DFT results

According to PBEsol ΔSCF on r2SCAN+rVV10 geometries, a surface Hf atom (bonded to 6 O, and to Cl of the adsorbate; 0.8 Å below the adsorbate-free surface's top heavy atom; one of 4 alike) beside reacted NbCl5 (split into Cl4Nb (on Hf and O) and Cl (on Hf)) on bare monoclinic HfO2(-111) (coverage 0.76 per nm²) (remark: its lab check passed, but had no case like this; its calibration, in a metal, may not carry over; other products may be lower; less sure for a transition metal in a compound) has a core-level Hf 4f7/2 binding energy (from the vacuum level of the adsorbate-free surface, calibrated to one measured line) of 21.27 eV.